First-principles data

Calculations on ilmenite-type magnesium metagermanate (-1.5% uniaxial strain along [1-100], other dimensions held) with r2SCAN yield an electron band mass of 0.36 m₀. With LDA, we obtain for F4Tl2Zn (I4/mmm) an electron band mass of 0.43 m₀. With r²SCAN+rVV10, we obtain for CO2 (Pbcn) (at 3 GPa) an electron band mass of 0.78 m₀. Calculations on C7H4F2Se (P21/m) (at 1 GPa) with HLE17 yield an electron band mass of 1.53 m₀. With r2SCAN, we obtain for BeMg3S2Te2 (R3m) an electron band mass of 0.27 m₀. Calculations on ordered GaTeCl0.5Br0.5 (Cm) (on the lattice of Al2Te2ClBr) with r²SCAN+D3(BJ) yield an electron band mass of 0.33 m₀. With PBEsol, we obtain for O8SnTi3 (P2) (+1.5% uniaxial strain along [100], other dimensions held) an electron band mass of 1.51 m₀. With PBEsol, we obtain for BaLi2Nb2O7 (I4/mmm) an electron band mass of 0.41 m₀. Calculations on AgK7O4 (Imm2) with r2SCAN yield an electron band mass of 0.45 m₀. With PBEsol, we obtain for CdZn3Se3Te (Imm2) an electron band mass of 0.07 m₀. With r2SCAN, we obtain for BaO8Sb2Si (C2/m) (on the lattice of BaSiP2O8) an electron band mass of 0.43 m₀. With r2SCAN, we obtain for AuCsSe2 (P4/mbm) an electron band mass of 0.56 m₀.